Calculated properties

phonons alone in r2SCAN, at 300 K gives LaRu2GeAs [I4mm, #107] a mean free path of conduction electrons at 300 K with the r2SCAN meta-GGA of 6.8 nm.
phonons alone in r2SCAN, at 300 K gives ScTiCN [R3m, #160] a mean free path of conduction electrons at 300 K with the r2SCAN meta-GGA of 10.4 nm.
phonons alone in r2SCAN, at 300 K gives nickel zinc nitride (Ni3ZnN) [Pm-3m, #221] a mean free path of conduction electrons at 300 K with the r2SCAN meta-GGA of 3.3 nm.
phonons alone in r2SCAN, at 300 K predicts that strontium calcium nickel phosphide (SrCaNi2P2) [P-6m2, #187] has a mean free path of conduction electrons at 300 K with the r2SCAN meta-GGA of 8.0 nm.
phonons alone in r2SCAN, at 300 K predicts that intermetallic SrGaSn [P6_3mc, #186] has a mean free path of conduction electrons at 300 K with the r2SCAN meta-GGA of 6.6 nm.
phonons alone in r2SCAN, at 300 K gives Li3Pd2Ag [P-3m1] a mean free path of conduction electrons at 300 K with the r2SCAN meta-GGA of 28.3 nm.
phonons alone in r2SCAN, at 300 K gives intermetallic Pt2Ga [Fm-3m, #225] a mean free path of conduction electrons at 300 K with the r2SCAN meta-GGA of 29.3 nm.
phonons alone in r2SCAN, at 300 K predicts that TiGeTe [P4/nmm, #129] has a mean free path of conduction electrons at 300 K with the r2SCAN meta-GGA of 13.4 nm.
phonons alone in r2SCAN, at 300 K gives Li2Pd3Cu2 [P-3m1] a mean free path of conduction electrons at 300 K with the r2SCAN meta-GGA of 27.1 nm.
phonons alone in r2SCAN, at 300 K predicts that scandium titanium ruthenium boride (ScTiRuB2) [Pmc2_1, #26] has a mean free path of conduction electrons at 300 K with the r2SCAN meta-GGA of 13.9 nm.
phonons alone in r2SCAN, at 300 K predicts that intermetallic LaMgPd [P-62m, #189] has a mean free path of conduction electrons at 300 K with the r2SCAN meta-GGA of 3.6 nm.
phonons alone in r2SCAN, at 300 K gives BaMg2PbSn [P4/nmm] a mean free path of conduction electrons at 300 K with the r2SCAN meta-GGA of 11.9 nm.